1. BaTiO₃/SrSnO₃ heterostructure on a (001) SrSnO₃ substrate: a dielectric-dependent hybrid with spin–orbit coupling valence band offset of the first layer with respect to the second layer 0.975 eV, theoretical energy gap of the first layer 3.111 eV, theoretical energy gap of the second layer 4.281 eV
2. KTaO3/LaGa0.5Sc0.5O3 on SrHf0.5Ti0.5O3(001): a dielectric-dependent hybrid with spin–orbit coupling valence band offset of the first layer with respect to the second layer -0.072 eV, theoretical energy gap of the first layer 3.755 eV, theoretical energy gap of the second layer 6.508 eV